| Formula | Space group | System | Theory | Remark | Result |
|---|---|---|---|---|---|
| *CH3CH → *CH3 + *CH on the Si-terminated (10-12) facet of TaSi2 | - | - | harmonic transition-state theory on rev-vdW-DF2 | this method missed its lab check on barriers | 200 °C forward rate constant, log10(k/s⁻¹) -4.0; 300 °C forward rate constant, log10(k/s⁻¹) -1.0; 400 °C forward rate constant, log10(k/s⁻¹) 1.2; 300 °C reverse rate constant per site at unit coverages, log10(k/s⁻¹) -5.3 |
| initially bare wurtzite ZnO(10-10), after adsorbing 0.7 HCl per nm² | - | 1.34 nm² cell | r2SCAN+rVV10 | from a provisional projection | initial mean ICOHP of intact O–Zn backbonds, surface O later bonded to 1 added H -2.56 eV; post-modification mean ICOHP of surviving back bonds to Zn at surface O bonded to 1 added H -1.60 eV |
| oxygen vacancy near the a-Al2O3/a-InGaZn4O7 interface | - | 1.9 Å deep in a-Al2O3 from interface 1, bonded to 4 Al, for E_F at the valence band edge of a-InGaZn4O7 and O2 molecules as the reservoir | HSE06 | one site in one model; not checked against measurements | formation energy, charge state 0 6.07 eV |
| NH2/NH-terminated amorphous Si3N4 (4.3 NH2/nm², 4.3 NH/nm²) | - | tricarbonyl(trimethylenemethane)ruthenium adsorbed on a full inhibitor layer of methanesulfonic acid (bound by MeSO3H + NH2* → CH3SO3* + NH3; 3.4 per nm²), supercell area of 1.16 nm² | transition-state theory on rev-vdW-DF2//r2SCAN+rVV10 | not checked against measurements; one patch of a glass that a learned potential made; the slab has a lower form; with estimated vibrations | log10(k_des/s⁻¹) for molecular desorption at 150 °C 12.4 |
| gaseous Te(CF3)Cl⁻ | - | doublet, anion of: chloro(trifluoromethyl)tellurium | ωB97X-D3(BJ) | - | Hirshfeld atomic charge of Te -0.13 e; net charge on the trifluoromethyl ligand from Hirshfeld population analysis -0.33 e; Hirshfeld atomic charge of Cl -0.54 e; unpaired spin population on tellurium from Hirshfeld analysis 0.68; spin population on CF₃ (Hirshfeld) 0.10; unpaired spin population on chlorine from Hirshfeld analysis 0.22 |
| In-Zn-O in the amorphous phase (In:Zn at. ratio 1:3) | - | O atom (bonded to 1 In and 3 Zn at 1.96 to 2.07 Å), defect-free quenched configuration #4 | r2SCAN with semicore states | such values missed their lab check; a learned potential made the glass | ¹⁷O quadrupole coupling C_Q (eQV_zz/h) 2.40 MHz |
| Si0.5Ge0.5(100)-(2×1) with one F per dimer atom | - | etch step (*Ge)SiF3 + HF(g) → *GeH + SiF4(g) (HF breaking the last Si-Ge back bond; once the site has reacted with 2 F2), 1.22 nm² cell, Si site starting with 1.56, 1.59 and 1.59 Å bonds to F and one 2.36 Å bond to Ge | HSE06-D3(BJ)//r2SCAN+rVV10 with a ωB97M-V cluster correction | r2SCAN+rVV10 missed its lab check on barriers; a higher saddle may lie on the way; one random arrangement of the alloy; other bonds change too; the saddle covers only a later part of the step; the saddle covers only part of the step | reverse activation energy from the adsorbed products 2.05 eV |
| regular Hf–O bond near the interface between amorphous SiO2 and amorphous HfO2 on top of it | - | 2.1 Å into the amorphous HfO2 from interface 1, total charge 0, reaction: Hf-O + HF → Hf-F + H-O | HSE06 | one path at one site in one model; the end is hardly a minimum; not checked against measurements | energy of the final state with respect to the neutral site plus free HF 1.30 eV |
| chlorinated monoclinic HfO2(-111), with 9.2 Cl per nm² | - | reaction Hf(NMe2)4* → Hf vacancy + Hf(NMe2)4(g) at a top Hf atom (originally bonded to 4 O and 3 Cl), 1.31 nm² cell | r2SCAN+rVV10 | not checked against measurements; a state may be metastable; includes the strain of a crowded layer; may include a rearrangement of the surface | E_des of the etch product 1.02 eV |
| Al3Sc | Pm-3m | randomly placed interstitial O atoms, 5.8 per 100 lattice sites | PBEsol | - | density of states at the Fermi level 0.35 states/(eV atom) |
| sinoite (Si2N2O) | - | N–vacancy defect pair (N_O–Va_O), charge +1, Cs symmetry, local vibrational mode: the highest of 2, an asymmetric Si-N-Si stretch | r2SCAN | its lab check passed, but had no case like this; the structure may be metastable in r2SCAN | mode frequency (harmonic) 1353 cm⁻¹; ν̃_harm (¹⁴N → ¹⁵N at the defect's N) 1318 cm⁻¹ |
| amorphous InGaZnO4 quenched at 3 K/ps | - | O atom (bonded to 1 In, 1 Ga and 1 Zn; 2.71 Å from the defect) at an O vacancy holding one H (charge +1; as H on metal; the missing O was bonded to 2 In, 1 Ga and 1 Zn; nearest metals Ga at 1.6 Å, Zn at 2.0 Å, In at 2.2 Å, In at 2.6 Å and Zn at 3.3 Å) | LAK on r2SCAN geometries | such values missed their lab check; a learned potential made the glass | ¹⁷O quadrupole coupling C_Q (eQV_zz/h) 4.90 MHz |
| Tl-substituted SiGe (F-43m, Ge-site dopant fraction 6.25%, dopant concentration 1.5×10²¹ cm⁻³) | - | non-SOC calculation, ordered alloy host at its undoped r2SCAN lattice constants, periodic neutral impurity array | r2SCAN | not checked against measurements | Fermi level position below the valence band maximum 0.404 eV; Fermi level position below the conduction band minimum 0.983 eV |
| Cu substituting for Ta in amorphous TaC | - | mean across local environments, one per site | r2SCAN | not checked against measurements; a learned potential made the glass; only 1 site gave a value; sites were chosen for an easy hop of the host's atom | barrier to jump into a neighbouring Ta vacancy 1.05 eV |
| clean (110) facet of Mo | - | reaction Mo(CO)6 → Mo(CO)5* + CO* at a full inhibitor layer of butyl(dimethylamino)dimethylsilane (bound by SiMe2(nBu)(NMe2) → SiC8H20N* + ½ H2; 2.0 per nm²), less one molecule per cell,, supercell area of 1.54 nm² | optB88-vdW//r2SCAN+rVV10 | not checked against measurements | E_TS − E(separated reactants) -4.41 eV; transition-state energy difference between the inhibited and uninhibited surfaces (inhibited − uninhibited, each at its best site) -0.09 eV; ΔE, separated reactants → adsorbed products -4.67 eV |
| the gas-phase reaction InMe2(OiPr) + H2O → InMe2(OH) + iPrOH | - | - | ωB97M-V//PBE0-D3(BJ) | not checked against measurements | reaction enthalpy ΔH_r at T = 298 K 1.6 kJ/mol; Gibbs free energy change of the reaction at 298 K and 1 bar -6 kJ/mol; Gibbs free energy change of the reaction at 500 K and 1 bar -13 kJ/mol; Gibbs free energy change of the reaction at 700 K and 1 bar -21 kJ/mol |
| OH-terminated amorphous Al2O3 (7.2 OH nm⁻²) | - | Si atom (in C3H7Cl2Si; bonded to C and 2 Cl, and to O of the surface) of reacted Si(nPr)Cl3 (split into C3H7Cl2Si (on O) and Cl (with no bond to the surface)), adsorbed at a surface density of 0.90 × 10¹⁴ per cm² | r2SCAN+rVV10 | one small patch, and a learned potential made the glass; the surface is metastable, as it has a lower form; other products may be lower | interatomic distance between bonded Si and C atoms 1.84 angstrom; shortest Si-Cl bond distance 2.04 angstrom; maximum Si–Cl bond length 2.05 angstrom; Si(adsorbate)-O(surface) bond distance 1.66 angstrom; Δz above the uppermost heavy atom of the adsorbate-free surface 0.7 angstrom |
| gas-phase abstraction reaction of H atoms with AlH(CH3)2 to give Al(CH3)2 and H2 | - | - | ωB97X-D3(BJ) | - | length of the reacting Al–H bond in the first reactant 1.59 angstrom; MBO(Al–H) for the reacting bond in the first reactant 0.94; Al Hirshfeld charge (first reactant) 0.55 e |
| gas-phase reaction WBr2 → WBr + Br | - | - | CCSD(T)//PBE0-D3(BJ) | a ground state's spin is unsure | bond dissociation enthalpy at 298 K 376.0 kJ/mol |
| Ga-Zn-O in the amorphous phase (Ga:Zn at. ratio 5:1) | - | O atom (bonded to 3 Ga at 1.84 to 2.05 Å), defect-free quenched configuration #1 | r2SCAN | such values missed their lab check; a learned potential made the glass | ¹⁷O quadrupole coupling C_Q (eQV_zz/h) 6.68 MHz; EFG asymmetry parameter η 0.33 |
| ZnTe | F-43m, no. 216 | Al solute atom at an Zn lattice site, coherent TB on (111),, twinned by rotation, not reflection, net charge +1 | r2SCAN | - | Bader charge of Al at the site nearest the fault plane 2.02 e; shortest interatomic distance from Al at the site adjacent to the fault plane (closest site) 2.649 angstrom; Q_Bader(Al), far from the fault 2.02 e; nearest-neighbor distance of Al far from the fault 2.646 angstrom |
| La2CCl | R-3m, no. 166 | - | RPBE + Boltzmann transport with electron-phonon scattering | the same calculation in r2SCAN missed its lab check | phonon-limited electrical resistivity along a at 295 K 38.2 μΩ-cm; c-axis phonon-limited resistivity at 295 K 322 μΩ-cm; 295 K lattice-scattering resistivity ρ_ph (harmonic mean over the three principal axes) 54.0 μΩ-cm; EMFP at 295 K (ρλ product / phonon-limited resistivity) 4.11 nm |
| dissociation of Ti(HN(CH3)2)(NH2)* into Ti(NH2)* and HN(CH3)2* on N/Ti-terminated TiN(100) | - | - | RPBE//rev-vdW-DF2 | this method puts whole depositions too far uphill | energy of reaction with all species adsorbed separately 0.54 eV |
| bare W(110) | - | reaction Hf(NMe2)4 → Hf(NMe2)3* + NMe2* (Hf(NMe2)4 = tetrakis(dimethylamido)hafnium) at a full inhibitor layer of 2,2,6,6-tetramethyl-3,5-heptanedione (enol) (bound by Hthd → C11H19O2* + ½ H2; 1.3 per nm²), 1.48 nm² cell, gas at 10 Pa | transition-state theory on optB88-vdW//r2SCAN+rVV10 | not checked against measurements; the product can fall back, so it assumes a further step that takes 1 s; with estimated vibrations | base-10 logarithm of the per-site net rate in s⁻¹ at 150 °C, assuming no competing reactions -19.8; base-10 logarithm of the per-site net rate in s⁻¹ at 250 °C, assuming no competing reactions -19.8; base-10 logarithm of the per-site net rate in s⁻¹ at 350 °C, assuming no competing reactions -19.8 |